Calculated properties

* NaCa$_3$RhO$_6$ (space group R$\bar{3}$c): r2SCAN meta-GGA electron mass (in the ab plane) 6.5 m_e, electron mass (along c) 12 m_e
* BiCu2O4 (space group I41/a): r2SCAN meta-GGA electron mass (in the ab plane) 1.9 m_e, electron mass (along c) 0.93 m_e
* KMo2(P2O7)2 (space group P-1): r2SCAN+U electron mass (along a) 2.6 m_e
* vanadium(IV) carbonate (space group C2/c): r2SCAN+U electron mass (at 22° from [101]) 2.3 m_e, electron mass (along b) 3.6 m_e, electron mass (at 8° from [10−1]) 11 m_e
* LaTa$_3$O$_9$ (space group Pnma): r2SCAN meta-GGA electron mass (along b) 0.46 m_e, electron mass (along a) 19 m_e, electron mass (along c) 35 m_e
* RbC3O3 (space group C2/m): r2SCAN meta-GGA electron mass (at 15° from c) 1.1 m_e, electron mass (at 15° from the normal to the bc plane) 2.6 m_e, electron mass (along b) 5.5 m_e
* Cs$_3$NpS$_4$ (space group Cmmm): r2SCAN+rVV10 electron mass (along c) 2.2 m_e, electron mass (along b) 8.8 m_e, electron mass (along a) 39 m_e
* ZnCrPa$_2$O$_8$ (space group C2/m): r2SCAN meta-GGA electron mass (along a) 4.7 m_e, electron mass (along b) 22 m_e
* Er2CF2 (space group P-3m1): r2SCAN meta-GGA electron mass (in the ab plane) 0.45 m_e, electron mass (along c) 0.86 m_e
* Cu$_3$VTe$_2$S$_2$ (space group Cmm2): r2SCAN meta-GGA electron mass (along a) 1.3 m_e, electron mass (along b) 2.1 m_e, electron mass (along c) 3.2 m_e
* Ba$_3$Sc$_2$(PO$_4$)$_4$ (space group P2$_1$/c): r2SCAN meta-GGA electron mass (at 4° from [101]) 12 m_e, electron mass (along b) 15 m_e, electron mass (at 6° from [10−1]) 36 m_e
* C$_{10}$H$_5$FO$_3$ (space group P$\bar{1}$): r2SCAN+rVV10 electron mass (along a) 0.78 m_e, electron mass (at 7° from b) 9.1 m_e